Simulation summary

crystal & case & method & remark & binding energy versus interstitial H 4.5 Å into amorphous Al2O3, positive if bound, E_F at the center of the a-InGaZn4O7 band gap [eV] \\
\hline
oxygen-vacancy–hydrogen complex near the interface of an amorphous Al2O3 film on amorphous InGaZn4O7 & 0.4 Å into the amorphous Al2O3 from interface 2 & DFT (r2SCAN) & one site in one model; a nearby site is lower; a lower state of another sort isn't counted; includes a wider rearrangement of the stack; an unsure charge correction; a lower structure may be missing; the passivant doesn't stay bonded at the defect; binding against interstitial H probably comes from the glass's unlike sites, not an attraction; not checked against measurements & 0.14 \\